* antipolar Pbca phase of Hf0.25Zr0.75O2 with 3.12% Si substitution on the cation sublattice, fully relaxed, single Zr24Hf7SiO64 SQS: HSE06 on r²SCAN+rVV10 geometries (remark: not checked against measurements) total energy difference with respect to the polar Pca2_1 polymorph 6.9 meV per formula unit
* monoclinic Hf0.75Zr0.25O2, space group P21/c, doped with gallium (12.5% of cation sites) and containing 3.12% compensating oxygen vacancies, fully relaxed, single Hf21Zr7Ga4O62 SQS: GGA-PBEsol (remark: not checked against measurements) total energy difference with respect to the polar Pca2_1 polymorph -31.8 meV per formula unit
* Sc-substituted Pbca Hf0.25Zr0.75O2 (antipolar orthorhombic), Sc/(all cations) = 6.25%, compensating O vacancy site fraction = 1.56%, fully relaxed, single Zr23Hf7Sc2O63 SQS: GGA-PBEsol (remark: not checked against measurements) total energy difference with respect to the polar Pca2_1 polymorph -9.6 meV per formula unit